Simulation summary

When the F_O-Al_Hf complex in ordered Hf0.5Zr0.5O2 in Pc (polar orthorhombic phase, Hf and Zr in alternate (001) planes, charge -1, spin 1/2, on the O site with 2 Hf and 1 Zr at a mean 2.11 Å, about C1 symmetry, nucleus: Zr with 7 O at 2.07 to 2.26 Å, 3.52 Å from the atom with the most spin) is calculated with r²SCAN on HSE06 geometries (remark: not checked against measurements), the e²qQ/h (⁹¹Zr) is -29.9 MHz.
We ran HSE06 on the Ta_Zr-Ca_Zr complex in m-zirconia (charge 0, spin 1/2, about C1 symmetry, nucleus: Zr with 7 O at 2.07 to 2.22 Å, 2.22 Å from the atom with the most spin) (remark: this charge is never the stable one) and found that its e²qQ/h (⁹¹Zr) is -29.8 MHz, its asymmetry of the EFG tensor is 0.43, its Voronoi spin population of the atom is -0.014 electrons, its l = 0 projected spin population in the atom's PAW sphere is -0.003 electrons, its spin-up minus spin-down p occupation in the atom's PAW sphere is -0.001 electrons and its d-orbital spin population in the atom's PAW sphere is -0.010 electrons.